Calculations on NbZrO₄ in #115 with DFT-PBE (remark: doubtful) yield an average nearest-neighbor distance at the 4-coordinate Nb site of 2.044 Å.